Simulation summary

- rhombohedral BiInF6 (R-3): DFT-HSE06 (remark: doubtful: it relaxed to a cell whose proportions differ from the given one's by over 8%) volume 19.6 Å³ per atom
- monoclinic ScAg2SbS4 (P2/m): DFT-PBEsol shear modulus (Hill average) 21.32 GPa, Young's modulus (Hill average) 58.80 GPa, median energy of the optical transitions 2.707 eV, Poisson's ratio (Hill average) 0.379, longitudinal speed of sound in a polycrystal 4.474 km/s, transverse speed of sound in a polycrystal 1.976 km/s
- trigonal BaVAsO6 (P-31m): MS0 energy of formation -2.35 eV per atom
- orthorhombic TiSe5 (Cmcm), +2.4% equibiaxial strain in (010): rev-vdW-DF2 reflectance at 589 nm 43.29 %, refractive index at 589 nm 2.546, refractive index at 193 nm 1.184, extinction coefficient at 193 nm 1.268
- monoclinic Rb2LiI3Br6 (C2/m): DFT-PBEsol energy of formation -1.01 eV per atom
- tetragonal Hf3Ga2 (P4/mbm): MS1 density of states within about 0.2 eV of the Fermi level 1.020 states/eV per atom
- La3Zr3Pd8 (R3): rVV10+SOC (remark: doubtful: it includes the strain energy of another functional's geometry) energy of formation -0.68 eV per atom
- Pb4GeS2Se3 (R-3m), -1% biaxial strain in the (11-20) plane: HISS calculated band gap 0.69 eV